First-principles data

HSE06 gives a V_N center in 2H-AlN (charge +2, spin 1/2, about C3v symmetry, nucleus: Al with 3 N at 1.83 to 1.84 Å, with the most spin, mean of 3 alike) (remark: the isotropic part lacks core polarization) a ²⁷Al principal hyperfine constant Aii (smallest in magnitude) of 33.1 MHz, an intermediate-magnitude principal value of the ²⁷Al hyperfine tensor of 33.4 MHz and a largest-magnitude principal value of the ²⁷Al hyperfine tensor of 68.2 MHz.

HSE06-D3(BJ)//r2SCAN+rVV10 gives the reaction PH3(g) → PH2* + H* (dissociative adsorption) at the two atoms of one dimer (bare Si and bare Si) on clean Si(001)-2×1, with one As atom just under the site (2.36 nm² cell) (remark: r2SCAN+rVV10 missed its lab check on barriers; its electronic state is in doubt) an activation energy with respect to the adsorbed reactant of 0.89 eV, a ΔETS with reactants at infinite separation as reference of -0.47 eV and an Ea,rev of 1.72 eV.